Crystal, Symmetry, Case, Functional, Remark, Result
VPd2Zn, P4/mmm, on the lattice of VPd2Au, DFT (PBEsol), -, mean nearest-neighbor separation 2.729 Å; mean bond length between the Zn site and its 12 nearest neighbours 2.768 Å
Ca4Cu3AuGa2, Cm, -, PET-OMat-S (machine-learned potential), -, heat of formation -0.40 eV per atom
VCr3SeS5, P1, -, MACE-MPA-0 (machine-learned potential), not the ground state, bulk elastic modulus 64 GPa
Co4ZrTaSi4, Cmmm, -0.8% biaxial strain in the (001) plane, DFT (PBEsol), -, lowest optical phonon frequency at Γ (imaginary shown as negative) 102.2 cm-1
AgAl7, P4/mmm, -, EAM (force field), -, lowest optical phonon frequency at Γ (imaginary shown as negative) 95.89 cm-1
PbSi4O9, C2, -, evGW@r2SCAN, -, computed smallest valence-to-conduction band gap at the same k-point 6.005 eV
LaBiAl2O6, Imm2, -, HSE06 hybrid DFT, -, lowest optical phonon frequency at Γ (imaginary shown as negative) 48.90 cm-1
Sr3Sc2O6, I4/mmm, -, r2SCAN meta-GGA, -, unit cell dimension a 4.057 Å; cell parameter along the c axis 20.07 Å; crystal density 4.513 g/cm³; mean nearest-neighbor separation 2.137 Å
Ga5NP4, I-4, -, DFT (PBEsol), -, effective mass of electrons 0.11 m₀
BaPb2, Pnma, -, DFT (PBEsol), -, V/N 35.6 Å³ per atom
ordered Zn0.5Hg0.5Se, Cm, "+2% uniaxial strain along [001], other dimensions held", HSE06 hybrid DFT, -, computed Eg 0.85 eV
ZnTeO4, P2/c, -, r2SCAN meta-GGA, -, lowest optical phonon frequency at Γ (imaginary shown as negative) 114.5 cm-1
W3MoSe2Te6, P3m1, +1.2% uniaxial strain along [1-100], r2SCANh, -, computed Eg 0.57 eV
ordered SrSe0.8Te0.2, Immm, "+3.6% uniaxial strain along [001], other dimensions held", GLLB-SC, -, computed Eg 3.97 eV
TiAuZn2, P4/mmm, -, SevenNet-0 (machine-learned potential), -, lowest optical phonon frequency at Γ (imaginary shown as negative) 76.98 cm-1
CsSbBr6, R-3, -, PET-OMat-S (machine-learned potential), -, V/N 41.2 Å³ per atom
Y6BiO12, R-3, -, HSE06 hybrid DFT, -, computed Eg 0.00 eV
Mg2Nb2Se7, C2/m, -, HSE06 hybrid DFT, -, V/N 28.6 Å³ per atom
Zr2NbCo6Sn3, Immm, -, PET-OMat-S (machine-learned potential), -, V/N 15.3 Å³ per atom
CuPSe, Pnma, -, DFT (PBEsol), "metallic, and in good metals electrons carry most of the heat; the lattice part leaves out scattering by electrons, so may be too high", lowest optical phonon frequency at Γ (imaginary shown as negative) 45.15 cm-1; direction-averaged lattice contribution to the thermal conductivity at 300 K 6.704 W m⁻¹ K⁻¹; isotropic average of the lattice thermal conductivity tensor at 300 K in the absence of isotopic disorder 6.806 W m⁻¹ K⁻¹
Mg2Zr2Al, I4/mmm, -, DFT (PBEsol), -, V/N 20.6 Å³ per atom
TaTiSi, P-62m, -, PET-OMat-S (machine-learned potential), -, V/N 15.8 Å³ per atom
RbNaZnO2, I4mm, -, DFT (PBEsol), -, lowest optical phonon frequency at Γ (imaginary shown as negative) -103.0 cm-1
TiRuIrGa, F-43m, -, PET-OMAD-S (machine-learned potential), -, longitudinal acoustic velocity (polycrystalline average) 5.543 km s⁻¹; vt (polycrystal) 3.051 km s⁻¹; ΘD (elastic) 422.0 K
Cs3Ga3Sb2AsH3, R3, -, PET-MAD-S 1.6 (machine-learned potential), -, G_VRH 17.08 GPa; E_Hill 42.81 GPa; highest zone-center phonon frequency of the computed cell 1640 cm-1; CsGaSbH–CsGaAsH mixing energy (P3m1 endmembers as reference) -1.742 meV atom⁻¹; Voigt-Reuss-Hill Poisson ratio ν_VRH 0.253; longitudinal acoustic velocity (polycrystalline average) 3.281 km s⁻¹
Hg3ZnS3Se, Pm, -, CAM-B3LYP+SOC, -, computed Eg 3.10 eV
GdCuO2, P63/mmc, at 4.5 GPa, DFT (PBEsol), -, V/N 15.2 Å³ per atom
SrPdAs, I41md, -, DFT (PBEsol), -, V/N 22.7 Å³ per atom
InNiF6, R-3, +1.5% uniaxial strain along [0001], PET-OMat-S (machine-learned potential), -, lowest optical phonon frequency at Γ (imaginary shown as negative) 124.0 cm-1
In2GaAlO6, P-6m2, "+2.4% biaxial strain in the (0001) plane, other dimensions held", DFT (PBEsol), -, ΔE vs. the undeformed cell 16.06 meV atom⁻¹; mean in-plane stress σ∥ (positive = tensile) 9.329 GPa
In4S2Te3Se, P1, -2% biaxial strain in the (010) plane, r2SCAN meta-GGA, -, ΔE vs. the undeformed cell 3.058 meV atom⁻¹; mean in-plane stress σ∥ (positive = tensile) -0.756 GPa
LaWN3, Pm, -, AM05, -, density of states N(E) averaged over approximately EF ± 0.2 eV 0.038 states/eV per atom